Simulation summary

| Formula | Space group | Case | Functional | Remark | Magnetization M [μ_B/atom] |
|---|---|---|---|---|---|
| Rh2MnYLa | Pmmn | 2:2 superlattice | DFT (PBEsol) | - | 0.73 |
| LaCmCl6 | P-6 | - | hybrid DFT (HSE06) | - | 0.88 |
| Am2O2BrCl | P21/m | 2:2 superlattice | PBEsol+U+SOC | - | 1.86 |
| Pt4Co3Mo | I4/mmm | - | DFT (PBEsol) | - | 0.63 |
| PtMnSe4 | C2/m | - | hybrid DFT (HSE06) | - | 0.52 |
| CoFeRu4Sc6 | P4/mmm | 1:1 superlattice | hybrid DFT (HSE06) | - | 0.22 |
| CoRuTiSc | P4mm | - | DFT (r2SCAN) | - | 0.09 |
| MnCu4ZnGa2 | P4/mmm | - | EV93 | - | 0.42 |
| InCuYTbC | Pmmm | 1:1 superlattice | DFT (r2SCAN) | - | 1.25 |
| Co4VLu | F-43m | - | DFT-LDA | - | 0.00 |
| Li2Ni3Cu3 | R-3m | 2:2 superlattice | DFT (r2SCAN) | - | 0.17 |
| Ru2Mn2ScLuSi2Ge2 | P2 | 2:2 superlattice | hybrid DFT (HSE06) | - | 0.61 |
| Al3Co4Si | P4/mmm | - | MGGAC | - | 0.20 |
| MoCs2I6 | P-3m1 | - | DFT (PBEsol) | - | 0.22 |
| FeAlAgCuS4 | P2 | 2:2 superlattice | N12-SX | not the ground state | 0.62 |
| Y2MoO2 | I4/mmm | - | hybrid DFT (HSE06) | - | 0.80 |